First-principles data

1. Na2Li2SSe in P4mm: r2SCAN meta-GGA formation energy from the elements -1.39 eV/atom
2. CaLu2SnO6 in R3: SevenNet-0 (machine-learned potential) formation energy from the elements -2.97 eV/atom
3. WRe2S5Te in Cm: SCAN+rVV10 formation energy from the elements -0.42 eV/atom
4. LaAuZn2Ga in Imm2: r²SCAN-L (remark: doubtful: it includes the strain energy of another functional's geometry) formation energy from the elements -0.53 eV/atom
5. yttrium(III) selenide in R-3c: r2SCAN meta-GGA formation energy from the elements -2.18 eV/atom
6. AsSb3Se3Te3 in Pm: r²SCAN+rVV10 formation energy from the elements -0.15 eV/atom
7. HfZr4TaN6 in P3m1: HSE06 hybrid DFT (remark: doubtful: it includes the strain energy of another functional's geometry) formation energy from the elements -1.68 eV/atom
8. Cu2Ga2STe3 in C2: N12 formation energy from the elements -0.31 eV/atom
9. Sr2ZnSi in Amm2: r2SCAN meta-GGA formation energy from the elements -0.37 eV/atom
10. ScMnCo4 in F-43m: DFT-LDA (remark: doubtful: it includes the strain energy of another functional's geometry) formation energy from the elements -0.06 eV/atom
11. CaPdAuP2 in I-4m2: WC formation energy from the elements -0.70 eV/atom
12. CaScCu2Ga2 in P-3m1: r2SCAN meta-GGA formation energy from the elements -0.50 eV/atom
13. Ce2N2Se in P-3m1: DFT (PBEsol) formation energy from the elements -1.70 eV/atom
14. MoAgNi2 in Pmm2: revTPSS formation energy from the elements 0.25 eV/atom
15. YAlWO6 in P312: r2SCAN meta-GGA formation energy from the elements -3.08 eV/atom
16. Cd2HgIn3Sb3S3 in Cm: PET-OMAD-S+D3(BJ) (machine-learned potential) formation energy from the elements -0.22 eV/atom